At the DFT-r2SCAN level, the (100) facet of Fe₂S₃Tl (P2₁/m) (S termination above Tl, from the bulk band edges) shows an E_vac − E_VBM of 5.26 eV.